According to PBE, wurtzite cadmium(II) sulfide [P6$_{3}$mc, No. 186] ([11$\bar{2}$0]–[0001] shear strain: +6.75%) has a min. optical phonon freq. at Γ (imag. as negative) of 42.63 1/cm.

At the LDA level, β-tin(II) selenide [Cmcm, No. 63] (-2% biaxial strain parallel to (010)) shows a min. optical phonon freq. at Γ (imag. as negative) of 31.77 1/cm.

According to LDA, ZrO2 [Fm-3m] (on the lattice of CeO2) has a min. optical phonon freq. at Γ (imag. as negative) of -122.0 1/cm.

According to r2SCAN, strontium peroxide [I4/mmm, No. 139] has a min. optical phonon freq. at Γ (imag. as negative) of 113.4 1/cm.

At the PBEsol level, WMo$_{2}$Si$_{6}$ [C222, No. 21] shows a min. optical phonon freq. at Γ (imag. as negative) of 169.8 1/cm.

According to optB86b-vdW, 2H-germanium (-2.4% biaxial strain parallel to (10$\bar{1}$0)) (remark: doubtful: the k-mesh, or the interpolation on it, may be too coarse) has a min. optical phonon freq. at Γ (imag. as negative) of 40.00 1/cm.

At the PBE level, cubic rhenium trioxide [Pm$\bar{3}$m, No. 221] shows a min. optical phonon freq. at Γ (imag. as negative) of 351.7 1/cm.

According to vdW-DF-cx, 2H-tin(IV) sulfide [P$\bar{3}$m1, No. 164] (+1% biaxial strain parallel to (0001)) has a min. optical phonon freq. at Γ (imag. as negative) of 197.8 1/cm.